Calculated properties

## defect complex V_O + 2 H near the heterointerface of an amorphous Al2O3 film on amorphous In3GaZn2O8, a-In3GaZn2O8 side of interface 1, d = 0.4 Å
HSE06 hybrid DFT results
remark: one site in one model; one charge is only metastable; the glass itself may hold the carrier; the passivant doesn't stay bonded at the defect; this method missed its lab check
+4/+2 CTL referenced to the VBM of amorphous In3GaZn2O8: 2.31 eV

## amorphous In2O3, O atom (bonded to 4 In; 2.45 Å from the defect) at interstitial H (charge -1; as H on metal; nearest metals In at 1.9 Å, In at 2.0 Å, In at 2.8 Å, In at 2.8 Å and In at 3.3 Å)
HSE06 on r2SCAN geometries results
remark: such values missed their lab check; a learned potential made the glass; usually not the lowest form at this charge
¹⁷O quadrupolar coupling constant C_Q: -2.99 MHz

## 4H-SiC, C self-interstitial, M_tot = 2 μ_B at q = 0, M_tot = 1 μ_B at q = -1, metastable state at q = 0
DD-r2SCAN results
acceptor ionization energy (0/-): 2.67 eV
Ec − ε(0/-): 0.83 eV

## hydrolysis of the Sn–O bond in the SnO2 cluster model Sn(OH)3-OSn(OH)3 by H2O in aqueous solution, microsolvated by 2 additional waters, hydrolysis in pure water
LC-ωPBE-D3(BJ)/SMD//B3LYP-D4 results
remark: this method missed its lab check; in ωB97M-V/SMD it lies below a neighboring minimum, so is no barrier from that side; includes the metal's uptake of water; the metal may hold too few waters; forms with a further bridge, which can be much lower, were left out
Gibbs energy of the activated complex for tin–oxygen bond rupture minus that of the isolated reactants at 25 °C: -27.7 kJ mol⁻¹

## neutral Ag atom interacting with a neutral Hg atom in vacuum, pair energy minus the sum of the isolated-atom energies, lowest state found
scalar-relativistic r2SCAN results
remark: not checked against measurements
interaction energy at a separation of 0.9 Å: 486.4 eV
interaction energy at a separation of 1 Å: 310.5 eV
interaction energy at a separation of 1.1 Å: 201.7 eV
interaction energy at a separation of 1.2 Å: 132.4 eV
interaction energy at a separation of 1.3 Å: 87.73 eV
interaction energy at a separation of 1.4 Å: 58.11 eV

## bare (100)-oriented copper surface, ordered monolayer of the thiol C2H6S (R-SH → RS* + ½ H2, R = ethyl), 2-molecule cell, 4.51 molecules/nm²
rev-vdW-DF2 results
remark: this kind of calculation missed its lab check; without the metal adatoms that real thiolates bind
monolayer height, measured from the uncoated surface's highest atom to the molecules' highest atom with H omitted: 3.7 Å

## gaseous RuI4⁻, sextet, anion of: ruthenium tetraiodide
B2GP-PLYP-D3(BJ)//ωB97X-D3(BJ) results
remark: a ground state's spin is unsure
change in electronic energy from sextet to quartet: 0.10 eV
electronic energy of the S = 1/2 state with respect to the S = 5/2 state: -0.02 eV

## CHOH* dissociation into CH* and OH* on W(110)
rev-vdW-DF2 results
breaking C-O bond distance at the TS: 1.75 Å
rigid-slab imaginary frequency at the first-order saddle point, given as a positive number: 337 cm⁻¹
q_Bader(ads) at the TS: -0.99 e
ZPE correction to the forward barrier: -0.03 eV

## acetic acid adsorbed on bare hexagonal La2O3(0001), coverage 0.83 per nm², reacted: split into C2H3O2 (on La) and H (on O), 1 O-H bond opened
ωB97M-V//r2SCAN+rVV10 results
remark: other products may be lower
reactive adsorption energy E_ads vs. gas-phase adsorbate (more negative = stronger binding): -1.93 eV

## (-111) facet of monoclinic HfO2 hydroxylated to 2.3 terminal and 2.3 bridging OH sites per nm², band of the torsion of OH bonded to Hf (mixed with the Hf-O stretch of OH bonded to Hf; one mode per cell) at the reacting site before the step O-H* + SiMe3Cl → O-SiMe3* + HCl, supercell cross-section 1.3 nm²
r2SCAN+rVV10 results
remark: such values missed their lab check in r2SCAN+rVV10
vibrational frequency in the harmonic approximation: 533 cm⁻¹

## a-SiO2 with OH coverage of 4.1 nm⁻², S atom (in a molecule with no bond to the surface; bonded to H and C; accepting an H bond from O, donating an H bond to O) of intact adsorbed PhSH, at a coverage of 0.69/nm²
HSE06 ΔSCF on r2SCAN+rVV10 geometries results
remark: its lab check passed, but had no case like this; one small patch, and a learned potential made the glass; the surface is metastable, as it has a lower form
S 2p3/2 core ionization energy (relative to the vacuum level of the surface with no adsorbate, calibrated using one experimental peak): 169.11 eV

## low-density a-InGaZnO4 (ρ = 5.24 g/cm³), O atom (bonded to 1 In, 1 Ga and 1 Zn; 3.72 Å from the defect) at interstitial H (charge +1; as a hydroxyl; nearest metals Zn at 2.5 Å, In at 2.7 Å, Ga at 3.2 Å, Ga at 3.4 Å and Zn at 3.5 Å)
r2SCAN meta-GGA results
remark: such values missed their lab check; a learned potential made the glass
¹⁷O quadrupolar coupling constant C_Q: 2.96 MHz
quadrupolar asymmetry parameter ηQ: 0.49

## addition reaction MoO2I2 + SiH4 → MoH(O)(SiH3O)I2 in the gas phase
CCSD(T)//ωB97X-D3(BJ) results
remark: not checked against measurements; its basis overbinds saddles with such heavy atoms, so the barrier is probably too low
enthalpy of activation at 298 K (singlet pathway, from separated reactants): 86.6 kJ mol⁻¹

## sapphire (Al2O3), P dopant on an Al site, uncharged defects, concentration 1×10^20 cm^-3
r2SCAN + T-matrix and Boltzmann transport results
remark: this method missed its lab check
mean phonon scattering rate at 2 THz due solely to defect-induced IFC changes: 0.55 ns⁻¹
mean phonon scattering rate at 3 THz due solely to defect-induced IFC changes: 3.2 ns⁻¹
mean phonon scattering rate at 4 THz due solely to defect-induced IFC changes: 13 ns⁻¹
mean phonon scattering rate at 6 THz due solely to defect-induced IFC changes: 160 ns⁻¹
mean phonon scattering rate at 8 THz due solely to defect-induced IFC changes: 160 ns⁻¹
mean phonon scattering rate at 12 THz due solely to defect-induced IFC changes: 140 ns⁻¹

## the gas-phase dissociative ionization e⁻ + Si(SiMe3)F2 → SiF2 + SiMe3⁺ + 2 e⁻
PBE0-D3(BJ)//ωB97X-D3(BJ) results
remark: not checked against measurements
thermochemical threshold at 0 K: 7.79 eV

## Me-amd* + CH3OH* → HMe-amd* + CH3O* on the Ni(111) surface, HMe-amd: N,N'-dimethylacetamidine, Me-amd: N,N'-dimethylacetamidinate
harmonic transition-state theory on RPBE//rev-vdW-DF2 results
log₁₀(k1/s⁻¹), forward step, per site with θ = 1 for each adsorbed reactant, T = 200 °C: 5.4
log₁₀(k1/s⁻¹), forward step, per site with θ = 1 for each adsorbed reactant, T = 300 °C: 6.3
log₁₀(k1/s⁻¹), forward step, per site with θ = 1 for each adsorbed reactant, T = 400 °C: 7.0
base-10 logarithm of the per-site reverse rate constant in s⁻¹ at 300 °C and unit coverages: 10.2

## gas-phase dissociation LiMe → Li + CH3
r2SCAN-D4//ωB97X-D3(BJ) results
remark: not checked against measurements
bond dissociation energy at 0 K: 1.77 eV

## anatase TiO2 (I41/amd), N on O's site next to interstitial H, charge +1, spin 1/2, about Cs symmetry, nucleus: O with 3 Ti at 1.92 to 2.05 Å, 2.55 Å from the atom with the most spin, mean of 2 alike
DD-PBE0 on HSE06 geometries results
remark: this charge is never the stable one
Fermi contact hyperfine coupling a_iso of ¹⁷O: -13.5 MHz
electron–nuclear dipolar coupling constant T for ¹⁷O (A∥ = A_iso + 2T): -9.40 MHz
e²qQ/h for ¹⁷O: 1.90 MHz
integrated spin magnetization in the atom's Voronoi volume: 0.056 electrons

## the reaction NiCp2(g) + 2/3 Si3H8(g) → NiSi2(s) + 2 CpH(g) + 5/3 H2(g)
r2SCAN+rVV10//rev-vdW-DF2 results
remark: this method missed its lab check, putting depositions too far uphill
reaction energy (electronic): -2.10 eV
ΔrG at 200 °C, pi = 1 bar for every gas: -3.05 eV
ΔrG at 300 °C, pi = 1 bar for every gas: -3.25 eV
ΔrG at 400 °C, pi = 1 bar for every gas: -3.45 eV

## diamond cubic Si, Pd–H complex (Pd(Si)–H(i)), charge -1, atom: Si with 3 Si at 2.32 to 2.35 Å and 1 Pd at 2.37 Å, 2.1 Å from the defect
HSE06 ΔSCF on r2SCAN geometries results
remark: such values missed their lab check; the ground state's spin is unsure; one k-point can split like atoms by about 0.3 eV; the frozen core may make Si's shifts 10 to 20% too large
Si 2p core-level binding energy shift from the defect-free crystal: -0.78 eV

## trifluoroacetylacetone (enol) adsorbed on bare TiN(100), coverage 0.86 per nm², reacted: split into C5H5O2F2 (on Ti) and F (on Ti), 1 C-F bond opened
vdW-DF2 results
remark: the same calculation in r2SCAN+rVV10 missed its lab check; other products may be lower
reactive adsorption energy E_ads vs. gas-phase adsorbate (more negative = stronger binding): -3.81 eV

## β-Si3N4, Mg dopant on a Si site, defect charge -2, Cs point symmetry
PBEsol at r2SCAN's lattice results
mean Mg–N distance (defect Mg to 4 N neighbours): 1.938 Å

## amorphous In-Zn-O with In:Zn = 1:1, O atom (of a hydroxyl; neighbours Zn at 2.04 Å (which has 4 O), In at 2.21 Å (6 O), In at 2.25 Å (6 O); H at 1.008 Å; 1.01 Å from the defect) at interstitial H (charge +1; as a hydroxyl; nearest metals In at 2.3 Å, Zn at 2.5 Å, In at 2.6 Å, In at 2.6 Å and In at 2.9 Å), smeared by 1 eV, energy axis anchored to the peak position measured for ZnO
r2SCAN with a full core hole results
remark: not checked against measurements; a learned potential made the glass
σ_peak (O K-edge absorption, 1st of 2 peaks): 0.72 Mb
maximum cross-section σ_max of O K-edge absorption peak 2 of 2: 1.32 Mb

## CaTiO3 perovskite, Pnma phase, no external stress, a ≤ b ≤ c in pseudocubic notation
DFT (PBEsol) results
remark: not checked against measurements; its symmetry isn't settled
mean bridging-anion bond angle between neighbouring octahedra: 153.8 °
maximum deviation from 90° of the angles between lattice vectors: 1.1 °

## adlayer of MeCp on Sc/Si-terminated ScSi(010) (axes c < a < b), cell cross-section 1.16 nm^2
r2SCAN+rVV10//rev-vdW-DF2 results
remark: not checked against measurements
E_form per adsorbate (mean, 0.9 nm⁻², reference states CH4(g), H2(g)): 5.01 eV
E_form per adsorbate (mean, 1.7 nm⁻², reference states CH4(g), H2(g)): 4.97 eV
E_form per adsorbate (mean, 2.6 nm⁻², reference states CH4(g), H2(g)): 5.24 eV
E_form per adsorbate (mean, 3.4 nm⁻², reference states CH4(g), H2(g)): 5.58 eV
E_form per adsorbate (mean, 4.3 nm⁻², reference states CH4(g), H2(g)): 6.03 eV

## initially bare Ir(111), after adsorbing 1.3 S per nm², 0.76 nm² cell
r2SCAN+rVV10 results
total number of ruptured back bonds in the cell: 0.0

## CaPtSi (P21/c), r2SCAN structure, axes b < a < c
r2SCAN + Boltzmann transport with a constant mean free path results
remark: this method missed its lab check; the bands' parts of the mean Hall coefficient nearly cancel, so unequal scattering could change even its sign
effective carrier density derived from the magnitude of the averaged Hall coefficient at 295 K: 2.22 ×10²² cm⁻³
Hall mobility per nanometre of carrier mean free path (T = 295 K): 0.766 cm²/(V s)

## hcp Cd (P63/mmc), r2SCAN structure
PBEsol + Boltzmann transport with a constant mean free path results
remark: the same calculation in r2SCAN missed its lab check; the mean Hall coefficient's sign depends on the scattering that is assumed
ordinary Hall coefficient for B ∥ a and ωcτ ≪ 1 at 295 K (RH < 0 for electrons): 0.158 ×10⁻¹⁰ m³/C
295 K low-field ordinary Hall coefficient (B along c, electrons negative, holes positive): 4.19 ×10⁻¹⁰ m³/C
low-field ordinary Hall constant at 295 K, averaged over field directions (positive if hole-like): 1.50 ×10⁻¹⁰ m³/C

## hydroxylated monoclinic ZrO2(-111) with 4.5 bridging OH nm⁻², reaction O-[C4H12NSi]* + Hf(NMe2)4 → O-Hf(NMe2)3* + [C4H12NSi]NMe2* (Hf(NMe2)4 = tetrakis(dimethylamido)hafnium) at a full inhibitor layer of bis(dimethylamino)dimethylsilane (bound by SiMe2(NMe2)2 + H* → SiC4H12N* + C2H7N; 2.3 per nm²), A = 1.33 nm², P = 10 Pa
transition-state theory on ωB97M-V//r2SCAN+rVV10 results
remark: not checked against measurements; from a constrained structure, not a true saddle; the reference layer relaxed to a lower form; with estimated vibrations
Ea(from adsorbed state, 250 °C) in the Arrhenius rate law: 3.65 eV
log10 of the forward rate constant from the adsorbed state (s⁻¹) at 250 °C: -28.1
log10 of the reaction probability per surface collision at 250 °C: -41.9

## reaction MoH2Cp2(g) + 2 CH3CH(CH3)OH(g) → Mo(s) + 2 cyclo[CH2CH2CH2CHCH](g) + 2 CH3C(CH3)O(g)
rev-vdW-DF2 results
remark: this method missed its lab check, putting depositions too far uphill
reaction energy (electronic): -0.71 eV
ΔrG at 200 °C, pi = 1 bar for every gas: -1.66 eV
ΔrG at 300 °C, pi = 1 bar for every gas: -1.87 eV
ΔrG at 400 °C, pi = 1 bar for every gas: -2.08 eV

## aqueous conversion of [NbOCl2(OH)2(H2O)]⁻ (distorted octahedral, singlet) to [NbOCl2(OH)2]⁻ (square pyramidal, singlet), any H2O consumed or released counted as liquid water
ωB97M-V/SMD//B3LYP-D4 with no outer waters results
remark: not checked against measurements
standard Gibbs energy difference (products − reactants) at 25 °C: 8.2 kJ mol⁻¹

## clean Si(001)-2×1, with its top layer of Ge, reaction InCH3(g) → InCH3* (adsorption of a growth species), slab area 2.36 nm² per cell
rev-vdW-DF2//r2SCAN+rVV10 results
remark: not checked against measurements
adsorption energy (negative if bound): -1.82 eV